With HSE06 ΔSCF on r2SCAN+rVV10 geometries, we obtain for an F atom (in F5Mo; bonded to Mo; F-Mo 1.88 Å; one of 4 alike) of reacted MoF6 (split into F5Mo (on O) and F (on Hf)) on monoclinic HfO$_{2}$(001) after amination, with bridge-bonded NH$_{2}$ at 3.8 nm⁻² and bridge-bonded OH at 3.8 nm⁻² (0.95 nm⁻² coverage) (remark: not checked against measurements; the surface is metastable, as it has a lower form; other products may be lower) a core-level F 1s binding-energy shift (relative to F bonded to Mo in gaseous MoF6) of -3.76 eV. Calculations on gaseous SnH3I (name: trihydridoiodotin) with binary-encounter-Bethe (BEB) theory on Hartree-Fock orbitals with an ωB97M-V threshold (remark: this method missed its lab check) yield a peak total electron-impact ionization cross section of 10.9 Å². With HSE06, we obtain for Ti$_{Al}$-Zr$_{Al}$ in 2H-AlN (charge +1, spin 1/2, about Cs symmetry, nucleus: Zr with 5 N at 2.03 to 2.87 Å, part of the defect, 3.12 Å from the atom with the most spin) (remark: not checked against measurements) a quadrupole coupling eQVzz/h of ⁹¹Zr of -21.3 MHz and a field-gradient asymmetry η of 0.47. Calculations on thermal ALD of HfSi on Si-terminated HfSi(210) (axes b < c < a) from Hf(N(CH3)2)4, then SiH4, then H2 (doses: 10 Pa for 2 s then 100 Pa for 10 s then 100 Pa for 10 s, with 5 s purges) with a mean-field microkinetic model on rev-vdW-DF2 (worse than guessing on published processes) (remark: this model missed its lab check; growth from the precursor alone may be false; the model has no sink for the precursor's carbon, so any that stays limits growth; saturation is unsure, as dense layers rebuild the surface; no growth of HfSi, with solid SiC favoured; that may be false, as this functional puts deposition too far uphill) yield a net Hf growth per cycle (100 °C) of 0.00 atoms/nm², a net Si growth per cycle (100 °C) of 0.00 atoms/nm², a net Hf growth per cycle (200 °C) of 0.013 atoms/nm² and a net Si growth per cycle (200 °C) of 0.027 atoms/nm².